First-principles data

| Compound | Space group | Method | Volume [Å³/atom] |
|---|---|---|---|
| Cu$_{2}$MgSiSe$_{3}$S | #8 | r²SCAN | 21 |